Computed values

According to r2SCAN, LiCu2BP2O8(OH)2 (C2/c) has a mean force-constant self-term for Li of 46 N/m, a mean force-constant self-term for Cu of 206 N/m, a mean force-constant self-term for H of 282 N/m, a mean force-constant self-term for B of 515 N/m, a mean force-constant self-term for P of 995 N/m and a mean force-constant self-term for O of 391 N/m.

According to r2SCAN, Cs2PtC2 (P-3m1) has a mean force-constant self-term for Cs of 28 N/m, a mean force-constant self-term for Pt of 210 N/m and a mean force-constant self-term for C of 507 N/m.

According to r2SCAN, La4Rh3 (I-43d) has a mean force-constant self-term for La of 67 N/m and a mean force-constant self-term for Rh of 33 N/m.

According to r2SCAN+U, Bi2NiGaO6 (R3) has a mean force-constant self-term for Bi of 197 N/m, a mean force-constant self-term for Ni of 185 N/m, a mean force-constant self-term for Ga of 238 N/m and a mean force-constant self-term for O of 151 N/m.